| crystal | symmetry | functional | result |
|---|---|---|---|
| La3Ni8In | R3m | DFT (r2SCAN) | volume 15.7 Å³/atom |
| La₂Ni₃P₄ | P4̄m2 | DFT (r2SCAN) | colour CIELAB (L*) 72; colour CIELAB (a*) 2; colour CIELAB (b*) 2; colour CIELAB (C*) 3 |